First-principles data

| Formula | Symmetry | System | Functional | Remark | Seebeck coefficient (1e+18 cm⁻³ doping, 600 K) [uV/K] | Seebeck coefficient (1e+19 cm⁻³ doping, 600 K) [uV/K] | Seebeck coefficient (1e+20 cm⁻³ doping, 600 K) [uV/K] | Seebeck coefficient (1e+21 cm⁻³ doping, 600 K) [uV/K] |
|---|---|---|---|---|---|---|---|---|
| Li2Si | R-3m, #166 | holes | r2SCAN+SOC | The undoped crystal's own electrons and holes change the coefficient by 10 μV/K or more up to 10²¹ per cm³ at 300 K, up to 10²¹ at 600 K and up to 10²¹ at 900 K, and the second set's often at heavier doping and lower temperature too. Those values, of which some even have their sign reversed, hang on the overlap, and on giving electrons and holes the same relaxation time. r2SCAN can close a real gap. HSE06 gives these bands no gap | -5 | -5 | -5 | -6 |